[PBE0-D3(BJ)/SMD//B3LYP-D4] cleavage of the Si–Si bond in the Si cluster model SiH(SiH₃)F-SiH₃ by aqueous NH₂O⁻, associative alternative to the lowest reaction path identified, at 1 M etchant with 3 more explicit waters (remark: this method missed its lab check; rough, as a constrained structure stands in for a saddle): free energy of activation ΔG_act (25 °C, max. rise from reactants or any prior minimum) = 65.4 kJ/mol